DFT results

AlNi2Mg (#123) by vdW-DF-cx (remark: without LO-TO splitting) → highest optical phonon frequency at Γ 325 cm-1
Pt5V (#123) by r2SCAN meta-GGA (remark: without LO-TO splitting) → highest optical phonon frequency at Γ 287 cm-1
KSeO4 (P-1) by MACE-MPA-0+D3(BJ) (machine-learned potential) (remark: without LO-TO splitting) → highest optical phonon frequency at Γ 853 cm-1
Ta5Au (C2/m) by PET-MAD-S 1.6 (machine-learned potential) (remark: without LO-TO splitting) → highest optical phonon frequency at Γ 177 cm-1
Tl2SnCl6 (thallium hexachlorostannate) (#225), (001) in-plane biaxial strain of +1.5% by DFT (PBEsol) (remark: without LO-TO splitting) → highest optical phonon frequency at Γ 309 cm-1
AuMgBa (#189) by SevenNet-0 (machine-learned potential) (remark: doubtful: it relaxed to a cell whose proportions differ from the given one's by over 8%; without LO-TO splitting) → highest optical phonon frequency at Γ 162 cm-1
FeBaTeO6 (#149) by DFT (PBEsol) (remark: without LO-TO splitting) → highest optical phonon frequency at Γ 671 cm-1
Al3N2As (#119), (001)-plane biaxial strain: +1.5%, cell clamped out of plane by r2SCAN meta-GGA (remark: without LO-TO splitting) → highest optical phonon frequency at Γ 621 cm-1
Ni12NbZrSb2 (#139) by DFT (PBEsol) (remark: without LO-TO splitting) → highest optical phonon frequency at Γ 255 cm-1
CoZr5 (#65) by PET-OMat-S (machine-learned potential) (remark: without LO-TO splitting) → highest optical phonon frequency at Γ 198 cm-1
CoPt4Fe5 (#47) by MACE-MPA-0 (machine-learned potential) (remark: without LO-TO splitting) → highest optical phonon frequency at Γ 210 cm-1
PbLi2MgS4 (#121) by MACE-MPA-0 (machine-learned potential) (remark: without LO-TO splitting) → highest optical phonon frequency at Γ 359 cm-1